Simulation summary

With r2SCAN+rVV10, we obtain for the 197Au Mössbauer spectrum of AuTeSe (P3m1) an Au Mössbauer ΔE_Q of 0.44 mm/s, an EFG V_zz (Au) of 4.17 ×10²¹ V/m² and an asymmetry parameter η of the Au EFG tensor of 0.00.
Calculations on the 193Ir Mössbauer spectrum of IrPtGe4 (I41/amd) with r2SCAN yield an Ir Mössbauer ΔE_Q of -0.13 mm/s, an EFG V_zz (Ir) of -0.81 ×10²¹ V/m² and an asymmetry parameter η of the Ir EFG tensor of 0.00.
Calculations on Ir-193 Moessbauer spectrometry of Ir3Rh (Pm-3m) with r2SCAN yield an Ir Mössbauer ΔE_Q of -0.32 mm/s, an EFG V_zz (Ir) of -2.05 ×10²¹ V/m² and an asymmetry parameter η of the Ir EFG tensor of 0.00.
Calculations on Ir-193 Moessbauer spectrometry of Au2IrSc4 (R-3m) with r2SCAN yield an Ir Mössbauer ΔE_Q of 0.39 mm/s, an EFG V_zz (Ir) of 2.53 ×10²¹ V/m² and an asymmetry parameter η of the Ir EFG tensor of 0.00.
With r2SCAN, we obtain for the 193Ir Mössbauer spectrum of Nb5IrPt4 (P4/mmm) an Ir Mössbauer ΔE_Q of 0.41 mm/s, an EFG V_zz (Ir) of 2.66 ×10²¹ V/m² and an asymmetry parameter η of the Ir EFG tensor of 0.00.
Calculations on Ir-193 Moessbauer spectrometry of In2PtIr (P4/mmm) with r2SCAN yield an Ir Mössbauer ΔE_Q of 1.81 mm/s, an EFG V_zz (Ir) of 11.8 ×10²¹ V/m² and an asymmetry parameter η of the Ir EFG tensor of 0.00.
With r2SCAN, we obtain for Au-197 Moessbauer spectrometry of Au6NiBa2Ge (R-3m) an Au Mössbauer ΔE_Q of -3.12 mm/s, an EFG V_zz (Au) of -29.3 ×10²¹ V/m² and an asymmetry parameter η of the Au EFG tensor of 0.12.
With r2SCAN, we obtain for Ir-193 Moessbauer spectrometry of Ir2YLaGe4 (Immm) an Ir Mössbauer ΔE_Q of -2.73 mm/s, an EFG V_zz (Ir) of -16.3 ×10²¹ V/m² and an asymmetry parameter η of the Ir EFG tensor of 0.72.